Computed values

| Formula | Space group | System | Functional | Remark | Result |
|---|---|---|---|---|---|
| zinc-blende CdTe | F-43m | defect pair of a sodium-for-cadmium substitution and an interstitial hydrogen atom, defect charge of 0 | r2SCAN | - | average Bader charge of 3 Te atoms 2.8 Å from the defect center -0.71 e; Bader effective charge of an individual Te atom at a distance of 3.3 Å from the defect center -0.12 e; average Bader charge of 3 Cd atoms 4.5 Å from the defect center 0.56 e; average Bader charge of 2 Cd atoms 4.7 Å from the defect center 0.61 e; average Bader charge of 3 Cd atoms 4.9 Å from the defect center 0.60 e; average Bader charge of 3 Te atoms 5.1 Å from the defect center -0.66 e |
| alpha-MoB | - | - | PBEsol | not checked against measurements | spin-summed Fermi surface area 29.7 Å⁻²; average carrier speed at the Fermi level 6.33 ×10⁵ m/s; N(EF) 0.315 states/(eV atom) |
| reaction Mo(CH2CHCH2)Cp(CO)2* → MoCp(CO)2* + CH2CHCH2* on Mo(321) | - | - | RPBE//rev-vdW-DF2 | an adsorbate's ring lies on the surface, and has nearly left its metal; DFT didn't follow the whole path | activation energy from the adsorbed reactant 0.71 eV |
| bare tetragonal W2N(001), of the β-Mo2N type | - | ordered monolayer of the amine C4H11N (R-NH2 → RNH2*, R = butyl), 3.64 molecules per nm², 2 per cell | rev-vdW-DF2 | this kind of calculation missed its lab check | monolayer thickness d between the uppermost atoms of the uncoated substrate and of the molecules, neglecting H 5.5 Å |